DFT results

hexagonal vanadium diboride | r²SCAN | resistivity ρ at 300 K: 8.0 μΩ cm; vs experiment: resistivity 13 μΩ cm
Sc<sub>2</sub>ON in P4/mmm | PBEsol | resistivity ρ at 300 K: 11.2 μΩ cm
Ba2Ag3Cd in Imm2 | PBEsol | resistivity ρ at 300 K: 34.9 μΩ cm
Th<sub>2</sub>Tl in I4/mcm | PBEsol | resistivity ρ at 300 K: 40.2 μΩ cm